Within DFT-PBEsol, AlAs2In2P in P3m1, no. 156 is found to have a formation energy from the elements of -0.3 eV per atom.
KSe6U2 in Immm, no. 71 was studied in PBEsol+SOC, where its electronic DOS in a window of about ±0.2 eV centered on the Fermi energy equals 1.275 states/eV per atom, its maximum local spin moment equals 1.391 μB and its largest magnitude of the atomic orbital moment μL equals 1.849 μB.